First-principles data

Crystal	Space group	System	Theory	Cleavage energy [J/m²]
MoSnO₅	P2₁/m, No. 11	sheet, 1 layer thick	vdW-DF-C09	0.71